DFT results

When Mo$_3$C$_2$ in R$\bar{3}$c is calculated with PBEsol (remark: doubtful), the ρ$_{ph}$(300 K) in the ab plane is 66.27 μΩ·cm, the c-axis electron-phonon resistivity at room temperature is 68.05 μΩ·cm, the electron-phonon coupling strength λ is 1.391 and the mean free path of electrons at room temperature is 1.427 nm. Experiment gives Mo3C2 (phase not stated) a resistivity of 49 μΩ cm (298 K).

When CaSn3O4 in P-62c is calculated with PBEsol (remark: without LO-TO splitting), the highest-frequency Γ mode without LO–TO splitting is 647 cm⁻¹.

We ran rVV10 on HfV$_2$S$_3$Se$_3$ in P3m1 and found that its formation energy per atom is -0.99 eV per atom.

When CuMn2InTe4 in I-42m is calculated with B3LYP, the calculated bandgap energy is 2.05 eV.

We ran vdW-DF2 on Ba$_2$AuO$_2$Br in R$\bar{3}$m and found that its atomic volume is 29.0 Å3/atom.

We ran PBEsol on SrMg$_2$Sn$_2$ in I4/mmm (+1.2% [110] uniaxial strain) and found that its lowest ω$_{opt}$(Γ) (< 0 if imaginary) is 37.90 cm⁻¹.

When Cu$_2$CrAlO$_4$ in C2/m is calculated with HSEsol, the total magnetic moment per atom is 0.00 Bohr magnetons per atom.

We ran r²SCAN+SOC on Sr3Ca3Pt3Ag2Au in C2 and found that its average DOS within approximately ±0.4 eV of the Fermi level is 0.398 states/eV per atom.

We ran HSE06 on ZnCrF$_6$ in R$\bar{3}$ and found that its atomic volume is 12.9 Å3/atom.

We ran PBEsol on YAu$_3$P in I4mm and found that its formation energy per atom is -0.54 eV per atom.

When Ge4S5Se3 in Pm is calculated with LDA, the average DOS within approximately ±0.4 eV of the Fermi level is 0.185 states/eV per atom.

When tetradymite-type Hf$_2$PTe$_2$ in R$\bar{3}$m is calculated with HSE06+D3(BJ), the calculated bandgap energy is 0.00 eV.